compound & system & theory & remark & ²⁵Mg quadrupolar coupling constant C$_{Q}$ [MHz] & spin-up minus spin-down electron count in the atom's Voronoi cell [electrons] & integrated s spin density inside the atomic PAW sphere [electrons] & d-orbital spin population in the atom's PAW sphere [electrons] \\
\hline
MgO & H$_\text{i}$-Li$_\text{Mg}$, charge -1, spin 1/2, about C3v symmetry, nucleus: Mg with 1 H at 1.97 Å and 6 O at 2.10 to 2.14 Å, 1.97 Å from the atom with the most spin, mean of 3 alike & HSE06 & this charge is never the stable one & 0.96 & -0.001 & -0.001 & 0.002 \\